Computed values

When La4Ba2Sb3O2 in I4/mmm, #139 is calculated with r²SCAN+rVV10, the electrons per atom (filled shells, Sb 5s) is 1.6, the band centre from the Fermi level (filled shells, Sb 5s) is -9.24 eV, the electrons per atom (filled shells, Sb 5p) is 4.1, the band centre from the Fermi level (filled shells, Sb 5p) is -2.45 eV, the electrons per atom (filled shells, O 2p) is 4.8 and the band centre from the Fermi level (filled shells, O 2p) is -4.79 eV.
We ran r²SCAN+rVV10 on CuK2CsS2 in Pnnm, #58 and found that its electrons per atom (filled shells, Cs 5p) is 6.0, its band centre from the valence band top (filled shells, Cs 5p) is -8.78 eV, its electrons per atom (filled shells, K 3p) is 6.0, its band centre from the valence band top (filled shells, K 3p) is -13.91 eV, its electrons per atom (filled shells, Cu 3d) is 9.8 and its band centre from the valence band top (filled shells, Cu 3d) is -1.46 eV.
We ran DFT (r2SCAN) on β1-InMg3 and found that its electrons per atom (filled shells, In 5s) is 1.7, its band centre from the Fermi level (filled shells, In 5s) is -5.65 eV, its electrons per atom (filled shells, In 5p) is 3.6 and its band centre from the Fermi level (filled shells, In 5p) is -2.56 eV.
When Co2PaOsO8 in Cmmm is calculated with r²SCAN+U, the electrons per atom (filled shells, Os 5d) is 4.9, the band centre from the valence band top (filled shells, Os 5d) is -5.89 eV, the electrons per atom (filled shells, O 2p) is 4.8 and the band centre from the valence band top (filled shells, O 2p) is -3.81 eV.
When Mg2IrAg in P4/mmm is calculated with DFT (r2SCAN), the electrons per atom (filled shells, Ir 5d) is 8.7, the band centre from the Fermi level (filled shells, Ir 5d) is -2.11 eV, the electrons per atom (filled shells, Ag 4d) is 9.9 and the band centre from the Fermi level (filled shells, Ag 4d) is -5.67 eV.
When ZrKS2F in P2_1/m, #11 is calculated with DFT (r2SCAN), the electrons per atom (filled shells, K 3p) is 6.0, the band centre from the valence band top (filled shells, K 3p) is -12.45 eV, the electrons per atom (filled shells, Zr 4d) is 2.3, the band centre from the valence band top (filled shells, Zr 4d) is -3.10 eV, the electrons per atom (filled shells, S 3p) is 4.8 and the band centre from the valence band top (filled shells, S 3p) is -1.60 eV.
We ran DFT (r2SCAN) on GaBF4 in Pnma, #62 and found that its electrons per atom (filled shells, F 2p) is 5.5 and its band centre from the valence band top (filled shells, F 2p) is -3.97 eV.
When AlKAs2O7 in P-1, #2 is calculated with DFT (r2SCAN), the electrons per atom (filled shells, K 3p) is 6.0, the band centre from the valence band top (filled shells, K 3p) is -11.12 eV, the electrons per atom (filled shells, Al 3p) is 0.7, the band centre from the valence band top (filled shells, Al 3p) is -4.57 eV, the electrons per atom (filled shells, As 4s) is 0.5 and the band centre from the valence band top (filled shells, As 4s) is -8.76 eV.
When Cr2TiB4 in Immm, #71 is calculated with DFT (r2SCAN), the electrons per atom (filled shells, Ti 3d) is 2.9, the band centre from the Fermi level (filled shells, Ti 3d) is -3.38 eV, the electrons per atom (filled shells, Cr 3d) is 5.1, the band centre from the Fermi level (filled shells, Cr 3d) is -2.58 eV, the electrons per atom (filled shells, B 2p) is 2.6 and the band centre from the Fermi level (filled shells, B 2p) is -5.05 eV.
We ran DFT (r2SCAN) on CrAu8In2 in Immm and found that its electrons per atom (filled shells, Cr 3d) is 5.0, its band centre from the Fermi level (filled shells, Cr 3d) is -1.51 eV, its electrons per atom (filled shells, Au 5d) is 9.7, its band centre from the Fermi level (filled shells, Au 5d) is -4.57 eV, its electrons per atom (filled shells, In 5s) is 1.3 and its band centre from the Fermi level (filled shells, In 5s) is -6.22 eV.
We ran DFT (r2SCAN) on Au6Sr2SiAs in Pmmn, #59 and found that its electrons per atom (filled shells, As 4p) is 4.0 and its band centre from the Fermi level (filled shells, As 4p) is -3.96 eV.
We ran r²SCAN+rVV10 on C28H30MnN6O8S2 in P-1 and found that its electrons per atom (filled shells, N 2p) is 3.2, its band centre from the valence band top (filled shells, N 2p) is -5.12 eV, its electrons per atom (filled shells, H 1s) is 0.6, its band centre from the valence band top (filled shells, H 1s) is -6.54 eV, its electrons per atom (filled shells, Mn 3d) is 5.2 and its band centre from the valence band top (filled shells, Mn 3d) is -1.82 eV.
We ran r²SCAN+rVV10 on Bi2Sn4Sb in R-3m, #166 and found that its electrons per atom (filled shells, Bi 6p) is 3.2, its band centre from the Fermi level (filled shells, Bi 6p) is -2.70 eV, its electrons per atom (filled shells, Sb 5s) is 1.6, its band centre from the Fermi level (filled shells, Sb 5s) is -9.32 eV, its electrons per atom (filled shells, Sb 5p) is 3.4 and its band centre from the Fermi level (filled shells, Sb 5p) is -3.09 eV.
When Ba6RhAs2I3 in C2/m is calculated with r²SCAN+rVV10, the electrons per atom (filled shells, Ba 5p) is 6.0, the band centre from the valence band top (filled shells, Ba 5p) is -12.81 eV, the electrons per atom (filled shells, Rh 4d) is 9.2, the band centre from the valence band top (filled shells, Rh 4d) is -0.50 eV, the electrons per atom (filled shells, As 4s) is 1.8 and the band centre from the valence band top (filled shells, As 4s) is -8.27 eV.
We ran DFT (r2SCAN) on Ir3Zr2Hf in Immm, #71 and found that its electrons per atom (filled shells, Hf 5d) is 3.0, its band centre from the Fermi level (filled shells, Hf 5d) is -3.53 eV, its electrons per atom (filled shells, Zr 4d) is 2.9, its band centre from the Fermi level (filled shells, Zr 4d) is -2.69 eV, its electrons per atom (filled shells, Ir 5d) is 8.0 and its band centre from the Fermi level (filled shells, Ir 5d) is -3.15 eV.
When InSrNaI4 in Imma, #74 is calculated with r²SCAN+rVV10, the electrons per atom (filled shells, In 5s) is 2.0, the band centre from the valence band top (filled shells, In 5s) is -2.73 eV, the electrons per atom (filled shells, In 5p) is 1.0, the electrons per atom (filled shells, I 5p) is 5.6 and the band centre from the valence band top (filled shells, I 5p) is -2.19 eV.
We ran r²SCAN+U on CoCaNaF6 in C2, #5 and found that its electrons per atom (filled shells, Co 3d) is 6.6, its band centre from the valence band top (filled shells, Co 3d) is -4.29 eV, its electrons per atom (filled shells, F 2p) is 5.7 and its band centre from the valence band top (filled shells, F 2p) is -2.00 eV.
When C14H12ClN5 in P-1, #2 is calculated with r²SCAN+rVV10, the electrons per atom (filled shells, Cl 3p) is 5.0 and the band centre from the valence band top (filled shells, Cl 3p) is -3.71 eV.
When MnTlH2Cl8 in C2/m, #12 is calculated with r²SCAN+U+rVV10, the electrons per atom (filled shells, Tl 6s) is 1.1, the band centre from the valence band top (filled shells, Tl 6s) is -6.30 eV, the electrons per atom (filled shells, Tl 6p) is 1.3, the electrons per atom (filled shells, Mn 3d) is 5.1, the band centre from the valence band top (filled shells, Mn 3d) is -3.52 eV and the electrons per atom (filled shells, H 1s) is 0.5.
We ran DFT (r2SCAN) on GaZn4 in C2/m, #12 and found that its electrons per atom (filled shells, Zn 3d) is 10, its band centre from the Fermi level (filled shells, Zn 3d) is -7.84 eV, its electrons per atom (filled shells, Ga 4s) is 1.7, its band centre from the Fermi level (filled shells, Ga 4s) is -6.63 eV, its electrons per atom (filled shells, Ga 4p) is 3.3 and its band centre from the Fermi level (filled shells, Ga 4p) is -3.77 eV.
When Sc2OSe2 in C2/m, #12 is calculated with DFT (r2SCAN), the electrons per atom (filled shells, Sc 3d) is 1.4, the band centre from the valence band top (filled shells, Sc 3d) is -2.97 eV, the electrons per atom (filled shells, O 2p) is 4.9, the band centre from the valence band top (filled shells, O 2p) is -3.96 eV, the electrons per atom (filled shells, Se 4p) is 4.8 and the band centre from the valence band top (filled shells, Se 4p) is -2.16 eV.
When Sc3NiIn in P63/mmc is calculated with DFT (r2SCAN), the electrons per atom (filled shells, Sc 3d) is 1.8, the band centre from the Fermi level (filled shells, Sc 3d) is -1.67 eV, the electrons per atom (filled shells, Ni 3d) is 8.8, the band centre from the Fermi level (filled shells, Ni 3d) is -2.77 eV, the electrons per atom (filled shells, In 5s) is 1.3 and the band centre from the Fermi level (filled shells, In 5s) is -5.70 eV.
When Al2InAg9 in P4/mmm, #123 is calculated with DFT (r2SCAN), the electrons per atom (filled shells, Ag 4d) is 9.8, the band centre from the Fermi level (filled shells, Ag 4d) is -5.24 eV, the electrons per atom (filled shells, In 5s) is 1.4, the band centre from the Fermi level (filled shells, In 5s) is -6.07 eV, the electrons per atom (filled shells, In 5p) is 2.6 and the band centre from the Fermi level (filled shells, In 5p) is -3.40 eV.
When FeMgBiO5 in P2_1/c, #14 is calculated with r²SCAN+U, the electrons per atom (filled shells, O 2p) is 5.1 and the band centre from the valence band top (filled shells, O 2p) is -2.45 eV.
We ran DFT (r2SCAN) on BiSnIn5 in P4/mmm, #123 and found that its electrons per atom (filled shells, Sn 5p) is 2.3, its band centre from the Fermi level (filled shells, Sn 5p) is -3.06 eV, its electrons per atom (filled shells, Bi 6s) is 1.7, its band centre from the Fermi level (filled shells, Bi 6s) is -10.66 eV, its electrons per atom (filled shells, Bi 6p) is 3.1 and its band centre from the Fermi level (filled shells, Bi 6p) is -2.62 eV.
We ran r²SCAN+rVV10 on NiCeRbS3 in Cmcm, #63 and found that its electrons per atom (filled shells, Rb 4p) is 6.0, its band centre from the valence band top (filled shells, Rb 4p) is -10.88 eV, its electrons per atom (filled shells, Ce 5d) is 2.2, its electrons per atom (filled shells, Ce 4f) is 1.1, its band centre from the valence band top (filled shells, Ce 4f) is -1.06 eV and its electrons per atom (filled shells, Ni 3d) is 8.6.
We ran DFT (r2SCAN) on ScKH2As2O8 in C2/c, #15 and found that its electrons per atom (filled shells, As 4s) is 0.5, its band centre from the valence band top (filled shells, As 4s) is -8.30 eV, its electrons per atom (filled shells, As 4p) is 1.2, its band centre from the valence band top (filled shells, As 4p) is -4.35 eV, its electrons per atom (filled shells, O 2p) is 5.0 and its band centre from the valence band top (filled shells, O 2p) is -2.08 eV.
We ran DFT (r2SCAN) on Zn2MgSb2 in P-3m1, #164 and found that its electrons per atom (filled shells, Zn 3d) is 10, its band centre from the Fermi level (filled shells, Zn 3d) is -7.82 eV, its electrons per atom (filled shells, Sb 5s) is 1.8, its band centre from the Fermi level (filled shells, Sb 5s) is -9.76 eV, its electrons per atom (filled shells, Sb 5p) is 4.7 and its band centre from the Fermi level (filled shells, Sb 5p) is -3.00 eV.
We ran DFT (r2SCAN) on GaAgLa6 in I4/mmm, #139 and found that its electrons per atom (filled shells, La 5d) is 2.2, its band centre from the Fermi level (filled shells, La 5d) is -1.07 eV, its electrons per atom (filled shells, La 4f) is 0.1, its band centre from the Fermi level (filled shells, La 4f) is -0.76 eV, its electrons per atom (filled shells, Ag 4d) is 9.7 and its band centre from the Fermi level (filled shells, Ag 4d) is -5.03 eV.
When ordered Cs0.5Na2.5Sb in Immm, #71 is calculated with r²SCAN+rVV10, the electrons per atom (filled shells, Cs 5p) is 6.0, the band centre from the valence band top (filled shells, Cs 5p) is -9.56 eV, the electrons per atom (filled shells, Sb 5s) is 1.8, the band centre from the valence band top (filled shells, Sb 5s) is -7.75 eV, the electrons per atom (filled shells, Sb 5p) is 4.7 and the band centre from the valence band top (filled shells, Sb 5p) is -0.81 eV.
We ran r²SCAN+rVV10 on Ba2RuAuN in P4/mmm and found that its electrons per atom (filled shells, Ba 5p) is 6.0, its band centre from the Fermi level (filled shells, Ba 5p) is -13.49 eV, its electrons per atom (filled shells, Ru 4d) is 7.2, its band centre from the Fermi level (filled shells, Ru 4d) is -1.74 eV, its electrons per atom (filled shells, Au 5d) is 9.8 and its band centre from the Fermi level (filled shells, Au 5d) is -4.38 eV.
When BiAg5S4 in Pmmn, #59 is calculated with DFT (r2SCAN), the electrons per atom (filled shells, Ag 4d) is 9.8, the band centre from the valence band top (filled shells, Ag 4d) is -4.01 eV, the electrons per atom (filled shells, Bi 6s) is 1.9, the band centre from the valence band top (filled shells, Bi 6s) is -10.95 eV, the electrons per atom (filled shells, Bi 6p) is 2.3 and the electrons per atom (filled shells, S 3p) is 4.8.